- IrAl₃ in P6₃/mmc, As at the Ir position (As_Ir), doped with 5.56% arsenic: MS-PBEl density of states within about 0.4 eV of the Fermi level 0.210 states/eV per atom
- LaAg₅ in F4̄3m, neutral interstitial B atom (Bᵢ), 24-atom supercell: OFR2 density of states within about 0.4 eV of the Fermi level 0.471 states/eV per atom
- CoAu₃Al₆ in P3m1, neutral Au monovacancy (V_Au) (next to 8 Al and 3 Au), 40-atom supercell: PBEsol density of states within about 0.4 eV of the Fermi level 0.246 states/eV per atom
- Fe₄Sn₃Ge in P4/mmm: BEEF-vdW density of states within about 0.4 eV of the Fermi level 0.806 states/eV per atom
- HfCuAl2 in P4/mmm, neutral Hf vacancy, 32-atom cell: SG4 density of states within about 0.4 eV of the Fermi level 0.417 states/eV per atom
- La3Al2O7 in I4/mmm, Pb substituting for Al, 1 in 8: PBEsol density of states within about 0.4 eV of the Fermi level 0.132 states/eV per atom
- Nb₂CN in P6̄m2, Si at the C position (Si_C), 1 in every 8 substituted: TM density of states within about 0.4 eV of the Fermi level 0.408 states/eV per atom
- Pd₄Zn₂SnGe in P4/mmm, Cd at the Zn position (Cd_Zn) (8-fold site), 1 in every 8 substituted: SOGGA density of states within about 0.4 eV of the Fermi level 0.391 states/eV per atom
- GaAl₄Se₇ in Pmn2₁, neutral Al on the Se site (Al_Se) (site 1 of 4), 24-atom supercell: r2SCAN density of states within about 0.4 eV of the Fermi level 0.128 states/eV per atom
- W₂B in I4/mcm: LDA density of states within about 0.4 eV of the Fermi level 0.553 states/eV per atom
- La₂IrPd in Fm3̄m, Ni at the Ir position (Ni_Ir), 1 in every 8 substituted: vdW-DF-cx density of states within about 0.4 eV of the Fermi level 0.648 states/eV per atom
- Mg₂RhGa in P6₃/mmc, Si at the Ga position (Si_Ga), 1 in every 8 substituted: HSE06 density of states within about 0.4 eV of the Fermi level 0.426 states/eV per atom
- 3R-NbSe2 in R3m: r2SCAN+D3(BJ) density of states within about 0.4 eV of the Fermi level 0.712 states/eV per atom
- CaLaPd₅P₂ in P4/mmm, Zr at the La position (Zr_La), 1 in every 4 substituted: rev-vdW-DF2 density of states within about 0.4 eV of the Fermi level 0.304 states/eV per atom
- RuCo₅Cu₂ in Immm: PBEsol density of states within about 0.4 eV of the Fermi level 1.335 states/eV per atom, spin polarisation near the Fermi level -41.11 %, largest spin moment on one atom 1.409 μB
- BaRh₆Ge₄ in P6̄m2, neutral interstitial B atom (Bᵢ), 33-atom supercell: v2-sregTM density of states within about 0.4 eV of the Fermi level 0.387 states/eV per atom